zinc blende GaP (space group F-43m), Si_{Ga}-H_{i}, charge 0, atom: P with 1 Si at 2.28 Å and 3 Ga at 2.37 to 2.38 Å, 2.3 Å from the defect by HSE06 ΔSCF on r2SCAN geometries (remark: such values missed their lab check, which had only other elements; one k-point can split like atoms by about 0.3 eV) -> P 2p binding energy shift with respect to the pristine bulk 0.15 eV
α-cristobalite SiO2(101) with 4.9 single silanols per nm², loss peak (mostly the O-H stretch of hydrogen-bonded OH bonded to Si) in the infrared difference spectrum (after less before, reacting groups only, field normal to the surface, 20 cm-1 line width) of the step O-Ru(EtCp)* + N2H4 → O-Ru(NHNH2)* + EtCpH (earlier: Ru(EtCp)(dmpd) binds at O-H and loses dmpd as Hdmpd; dmpd = 2,4-dimethylpentadienyl), 1.6 nm² cell by r2SCAN+rVV10 (remark: not checked against measurements; the product may have lower forms) -> equivalent single-line IR intensity of the bleach (peak-height basis, per cell) 7.2 km/mol
gaseous BCpMe2, name: (cyclopentadienyl)dimethylborane by PBE0-D3(BJ)//ωB97X-D3(BJ) (remark: not checked against measurements) -> vertical ionization potential 8.26 eV, adiabatic ionization energy 7.90 eV, EA (adiabatic) 0.20 eV, first VDE of the corresponding monoanion 0.75 eV
clean β-Ga2O3 (010) surface, ordered monolayer of the carboxylic acid C13H26O2 (R-COOH → RCOO* + H*, R = dodecyl, H* on a surface anion), grafting density 1.46 molecules/nm², 1 per simulation cell by optB88-vdW on rev-vdW-DF2 geometries (remark: this kind of calculation missed its lab check; such changes were mostly too negative) -> vacuum level shift ΔE_vac on coating, excluding band bending -1.24 eV